Simulation summary

| Formula | Case | Method | Remark | Result |
|---|---|---|---|---|
| amorphous Al2O3 with 7.2 F per nm² | C atom (bonded to 2 H, C and Al; one of 2 alike) of intact adsorbed AlEt3, coverage 0.90 per nm² | r2SCAN ΔSCF on r2SCAN+rVV10 geometries | not checked against measurements; one small patch, and a learned potential made the glass; the surface is metastable, as it has a lower form; partly dissociated, with a bond stretched by over 18%; a bond of the surface opens | C 1s BE shift from C bound to 2 H, C and Al in gas-phase TEAl 0.25 eV; initial-state part of the C 1s shift (relative to C bonded to 2 H, C and Al in gaseous AlEt3) 1.00 eV; final-state (screening) part of the C 1s shift (relative to C bonded to 2 H, C and Al in gaseous AlEt3) -0.75 eV |
| amorphous SiO2 bearing 4.1 silicon-bound CH3 groups per square nanometer | C atom (in C5H10O2; bonded to 2 O and C, and to C of the surface) of reacted tBuCOOH (turned into C6H13O2 (with CH3 from the slab, on Si)), 0.69 nm⁻² coverage | r2SCAN ΔSCF on r2SCAN+rVV10 geometries | not checked against measurements; one small patch, and a learned potential made the glass; other products may be lower | core-level C 1s binding-energy shift (relative to C bonded to 2 O and C in gaseous tBuCOOH) -1.81 eV; initial-state part of the C 1s shift (relative to C bonded to 2 O and C in gaseous tBuCOOH) -0.39 eV; final-state (screening) part of the C 1s shift (relative to C bonded to 2 O and C in gaseous tBuCOOH) -1.42 eV |